Calculated properties

Compound, Case, Theory, Remark, Thermochemical threshold Eth(0 K) [eV]
the gas-phase dissociative electron attachment e⁻ + CF2BrCF2Br → CF2BrCFBr⁻ (as loosely held pieces) + F, "parent molecule: 1,2-dibromotetrafluoroethane", PBE0-D3(BJ)//ωB97X-D3(BJ), not checked against measurements, 1.98
gas-phase dissociative ionization e⁻ + SiCl3(dmp) → SiCl2(dmp) + Cl⁺ + 2 e⁻, dmp: 3-dimethylaminopropyl, ωB97M-V//ωB97X-D3(BJ), not checked against measurements, 17.59
the gas-phase dissociative electron attachment e⁻ + YMe2(OH) → YMe2 + OH⁻, -, ωB97M-V//ωB97X-D3(BJ), not checked against measurements, 3.80
the gas-phase ion-pair formation e⁻ + B(SH) → B⁺ + SH⁻ + e⁻, -, ωB97M-V//ωB97X-D3(BJ), not checked against measurements, 10.16
the gas-phase dissociative electron attachment e⁻ + ZnH(vinyl) → ZnH + C2H3⁻, -, r²SCAN-D4//ωB97X-D3(BJ), not checked against measurements, 2.75
the gas-phase dissociative ionization e⁻ + WCl5(AsH3) → WCl5 + AsH3⁺ + 2 e⁻, -, ωB97M-V//ωB97X-D3(BJ), not checked against measurements, 10.19
gas-phase electron-impact dissociative ionization MoFCl + e⁻ → Cl⁺ + MoF + 2e⁻, -, B2GP-PLYP-D3(BJ)//ωB97X-D3(BJ), not checked against measurements, 16.99
the gas-phase dissociative electron attachment e⁻ + SiF(NH2)2 → Si(NH2)2 + F⁻, -, ωB97M-V//ωB97X-D3(BJ), not checked against measurements, 1.06
gas-phase dissociative ionization e⁻ + Si(OEt)3 → Si(OEt)2 + OEt⁺ (rearranged) + 2 e⁻, -, r²SCAN-D4//ωB97X-D3(BJ), not checked against measurements, 9.32
reaction Ir(CO)₂(g) + e⁻ → Ir(CO)⁺(g) + CO(g) + 2e⁻, -, CCSD(T)//ωB97X-D3(BJ), not checked against measurements, 10.60
the gas-phase dissociative ionization e⁻ + SiClBrI2 → SiClBrI + I⁺ + 2 e⁻, -, PBE0-D3(BJ)//ωB97X-D3(BJ), not checked against measurements, 13.27
reaction MgF(OH)(g) + e⁻ → MgF⁻(g) + OH(g), -, r²SCAN-D4//ωB97X-D3(BJ), not checked against measurements, 3.22
reaction SiH(SiH₃)₂(g) + e⁻ → SiH₃SiH⁻(g) + SiH₃(g), -, PBE0-D3(BJ)//ωB97X-D3(BJ), not checked against measurements, 0.97
gas-phase ion-pair formation e⁻ + CH2SiMe3 → SiMe3⁺ + CH2⁻ + e⁻, parent molecule: trimethylsilylmethyl radical, B2GP-PLYP-D3(BJ)//ωB97X-D3(BJ), not checked against measurements, 9.91
formation of the Cr(O)H₂⁺/O⁻ ion pair (cation rearranged) in electron collisions with free CrO₂H₂ molecules, -, PBE0-D3(BJ)//ωB97X-D3(BJ), not checked against measurements; the double hybrid and the other functionals disagree, 11.11
dissociative electron attachment to gas-phase RhCl(CO) yielding Rh(CO)⁻ + Cl, -, ωB97M-V//ωB97X-D3(BJ), "not checked against measurements; unsure, as CCSD(T) disagrees; a ground state's spin is unsure", 2.43